DFT results

With hybrid DFT (HSE06), we obtain for a vacancy–gallium defect pair (v_O–Ga_Zr) in baddeleyite (zirconium(IV) oxide) (charge 0, spin 1/2, on the O site with 3 Zr at a mean 2.09 Å, about C1 symmetry, nucleus: Zr with 6 O at 2.04 to 2.26 Å, with the most spin) (remark: not checked against measurements; this charge is never the stable one) a quadrupole interaction constant eQV_zz/h for zirconium-91 of -54.5 MHz and an asymmetry parameter of the electric-field-gradient (EFG) tensor of 0.55.